Simulation summary

When Hf2MoZn (space group P4/mmm) is calculated with r2SCAN meta-GGA (remark: metallic, and in good metals electrons carry most of the heat), the ratio of bulk modulus to shear modulus is 2.45, the speed of sound (longitudinal) is 4.31 km/s, the transverse sound velocity is 2.21 km/s, the Debye sound velocity vD is 2.48 km/s, the θD is 282 K and the lower limit of lattice thermal conductivity is 0.71 W/mK.